According to CCSD(T)//ωB97X-D3(BJ), the gas-phase dissociative electron attachment e⁻ + Si(SiMe3)Cl3 → Si(SiMe3)Cl2 + Cl⁻ (remark: not checked against measurements) has a thermochemical threshold energy at 0 K of 1.10 eV.

At the r2SCAN-D4//ωB97X-D3(BJ) level, dissociative ionization of gaseous Y(OAc)3 to Y(OAc)2⁺ + OAc + 2e⁻ by electron impact (remark: not checked against measurements) shows a thermochemical threshold energy at 0 K of 10.94 eV.

At the ωB97M-V//ωB97X-D3(BJ) level, the gas-phase ion-pair formation e⁻ + Se(NH2)(NHtBu) → Se(NH2)⁻ + NHtBu⁺ (rearranged) + e⁻ (remark: not checked against measurements) shows a thermochemical threshold energy at 0 K of 5.75 eV.

At the PBE0-D3(BJ)//ωB97X-D3(BJ) level, the gas-phase ion-pair formation e⁻ + SeCl(NEt2) → SeCl⁻ + NEt2⁺ (rearranged) + e⁻ (remark: not checked against measurements) shows a thermochemical threshold energy at 0 K of 5.09 eV.

According to ωB97M-V//ωB97X-D3(BJ), the gas-phase dissociative ionization e⁻ + AsMe2(tBu) → AsMe(tBu) + CH3⁺ + 2 e⁻ (remark: not checked against measurements) has a thermochemical threshold energy at 0 K of 12.49 eV.

At the PBE0-D3(BJ)//ωB97X-D3(BJ) level, the gas-phase dissociative electron attachment e⁻ + NiMe2(cod) → NiMe(cod)⁻ (rearranged) + CH3 (cod: 1,5-cyclooctadiene) (remark: not checked against measurements) shows a thermochemical threshold energy at 0 K of 1.48 eV.

According to PBE0-D3(BJ)//ωB97X-D3(BJ), the gas-phase dissociative electron attachment e⁻ + CoCp(py) → Co(py)⁻ + Cp (py: pyridine) (remark: not checked against measurements; the double hybrid and the other functionals disagree; a ground state's spin is unsure) has a thermochemical threshold energy at 0 K of 2.82 eV.

According to B2GP-PLYP-D3(BJ)//ωB97X-D3(BJ), the gas-phase dissociative electron attachment e⁻ + MgCp(NEt2) → MgCp + NEt2⁻ (remark: not checked against measurements) has a thermochemical threshold energy at 0 K of 2.37 eV.

According to ωB97M-V//ωB97X-D3(BJ), the gas-phase dissociative ionization e⁻ + Co(MeCp)(chd) → Co(chd)⁺ + MeCp + 2 e⁻ (chd: 1,3-cyclohexadiene) (remark: not checked against measurements) has a thermochemical threshold energy at 0 K of 9.70 eV.

According to PBE0-D3(BJ)//ωB97X-D3(BJ), the gas-phase dissociative electron attachment e⁻ + PMe2(OiPr) → PMe2 + OiPr⁻ (remark: not checked against measurements) has a thermochemical threshold energy at 0 K of 1.83 eV.

At the B2GP-PLYP-D3(BJ)//ωB97X-D3(BJ) level, the gas-phase dissociative ionization e⁻ + GeMe3(NiPr2) → GeMe3⁺ + NiPr2 + 2 e⁻ (remark: not checked against measurements) shows a thermochemical threshold energy at 0 K of 9.43 eV.

At the PBE0-D3(BJ)//ωB97X-D3(BJ) level, the gas-phase ion-pair formation e⁻ + Mo(CO)(PH3) → Mo(PH3)⁻ (as loosely held pieces) + CO⁺ + e⁻ (remark: not checked against measurements; a ground state's spin is unsure; the neutral has a lower form) shows a thermochemical threshold energy at 0 K of 15.17 eV.

At the PBE0-D3(BJ)//ωB97X-D3(BJ) level, the gas-phase dissociative electron attachment e⁻ + Zr(OMe)3(OSiMe3) → Zr(OMe)3 + OSiMe3⁻ (remark: not checked against measurements) shows a thermochemical threshold energy at 0 K of 2.77 eV.

At the r2SCAN-D4//ωB97X-D3(BJ) level, the gas-phase dissociative ionization e⁻ + MnCp(C2Me2)(CO) → Mn(C2Me2)(CO)⁺ + Cp + 2 e⁻ (C2Me2: 2-butyne) (remark: not checked against measurements; a ground state's spin is unsure) shows a thermochemical threshold energy at 0 K of 9.43 eV.

At the r2SCAN-D4//ωB97X-D3(BJ) level, the gas-phase dissociative ionization e⁻ + Zr(OMe)4(NCMe) → Zr(OMe)4⁺ + MeCN + 2 e⁻ (NCMe: acetonitrile) (remark: not checked against measurements) shows a thermochemical threshold energy at 0 K of 8.97 eV.

According to PBE0-D3(BJ)//ωB97X-D3(BJ), the gas-phase dissociative electron attachment e⁻ + Co(EtCp)(OH) → Co(OH)⁻ + EtCp (remark: not checked against measurements) has a thermochemical threshold energy at 0 K of 2.28 eV.

At the r2SCAN-D4//ωB97X-D3(BJ) level, the gas-phase dissociative electron attachment e⁻ + Al(OH)(Me-amd)2 → Al(OH)(Me-amd) + Me-amd⁻ (Me-amd: N,N'-dimethylacetamidinato) (remark: not checked against measurements) shows a thermochemical threshold energy at 0 K of 2.89 eV.

At the B2GP-PLYP-D3(BJ)//ωB97X-D3(BJ) level, the gas-phase ion-pair formation e⁻ + RuH(iPr-amd)(CO)2 → Ru(iPr-amd)(CO)2⁺ + H⁻ + e⁻ (iPr-amd: N,N'-diisopropylacetamidinato) (remark: not checked against measurements; a ground state's spin is unsure) shows a thermochemical threshold energy at 0 K of 9.32 eV.

At the CCSD(T)//ωB97X-D3(BJ) level, the gas-phase dissociative ionization e⁻ + C2F5CH=CH2 → CF3CF2CHCH⁺ (rearranged) + H + 2 e⁻ (parent molecule: 3,3,4,4,4-pentafluoro-1-butene) shows a thermochemical threshold energy at 0 K of 13.31 eV.

At the ωB97M-V//ωB97X-D3(BJ) level, the gas-phase dissociative electron attachment e⁻ + Co(CO)2(NO)(py) → Co(CO)(NO)(py)⁻ + CO (py: pyridine) (remark: not checked against measurements; the double hybrid and the other functionals disagree; spin-contaminated) shows a thermochemical threshold energy at 0 K of 0.12 eV.

According to CCSD(T)//ωB97X-D3(BJ), the gas-phase dissociative ionization e⁻ + SiMe3(CF3) → SiMe3 + CF3⁺ + 2 e⁻ (remark: not checked against measurements) has a thermochemical threshold energy at 0 K of 13.09 eV.

According to CCSD(T)//ωB97X-D3(BJ), the gas-phase dissociative ionization e⁻ + MoO2(NEtMe) → MoO(NEtMe)⁺ + O + 2 e⁻ (remark: not checked against measurements; some of this molecule's thresholds have a large triples correction) has a thermochemical threshold energy at 0 K of 13.91 eV.

At the CCSD(T)//ωB97X-D3(BJ) level, the gas-phase dissociative electron attachment e⁻ + GaCl2(NMe3) → GaCl2⁻ + NMe3 (remark: not checked against measurements) shows a thermochemical threshold energy at 0 K of -1.78 eV.

According to B2GP-PLYP-D3(BJ)//ωB97X-D3(BJ), the gas-phase ion-pair formation e⁻ + LaH(tBu)2 → La(tBu)2⁺ + H⁻ + e⁻ (remark: not checked against measurements) has a thermochemical threshold energy at 0 K of 6.80 eV.

According to PBE0-D3(BJ)//ωB97X-D3(BJ), the gas-phase dissociative ionization e⁻ + ScCl3(PMe3) → ScCl3⁺ + PMe3 + 2 e⁻ (remark: not checked against measurements) has a thermochemical threshold energy at 0 K of 12.39 eV.

At the CCSD(T)//ωB97X-D3(BJ) level, the gas-phase dissociative ionization e⁻ + Nb(O)HEt2 → Nb(O)HEt⁺ + C2H5 + 2 e⁻ (remark: not checked against measurements; some of this molecule's thresholds have a large triples correction) shows a thermochemical threshold energy at 0 K of 10.00 eV.

At the CCSD(T)//ωB97X-D3(BJ) level, the gas-phase dissociative electron attachment e⁻ + Mg(OH)(Me-amd) → Mg(OH)⁻ + Me-amd (Me-amd: N,N'-dimethylacetamidinato) (remark: not checked against measurements) shows a thermochemical threshold energy at 0 K of 3.26 eV.

At the B2GP-PLYP-D3(BJ)//ωB97X-D3(BJ) level, the gas-phase dissociative ionization e⁻ + Sc(SMe)3 → Sc(SMe)2⁺ + SMe + 2 e⁻ (remark: not checked against measurements) shows a thermochemical threshold energy at 0 K of 9.86 eV.

At the ωB97M-V//ωB97X-D3(BJ) level, the gas-phase dissociative electron attachment e⁻ + MnCp(CO)2(CNMe) → MnCp(CO)2⁻ + CNMe (CNMe: methyl isocyanide) (remark: not checked against measurements; the double hybrid and the other functionals disagree) shows a thermochemical threshold energy at 0 K of 0.61 eV.

According to PBE0-D3(BJ)//ωB97X-D3(BJ), the gas-phase ion-pair formation e⁻ + AsH(OiPr)2 → AsH(OiPr)⁻ + OiPr⁺ (rearranged) + e⁻ (remark: not checked against measurements) has a thermochemical threshold energy at 0 K of 7.67 eV.

According to ωB97M-V//ωB97X-D3(BJ), the gas-phase dissociative ionization e⁻ + LaH(tBu)2 → LaH(tBu) + tBu⁺ + 2 e⁻ (remark: not checked against measurements) has a thermochemical threshold energy at 0 K of 9.12 eV.

According to r2SCAN-D4//ωB97X-D3(BJ), F⁺ fragment ion production via e⁻ + WF5(NiPr2) → WF4(NiPr2) + F⁺ + 2e⁻ in the gas phase (remark: not checked against measurements) has a thermochemical threshold energy at 0 K of 22.31 eV.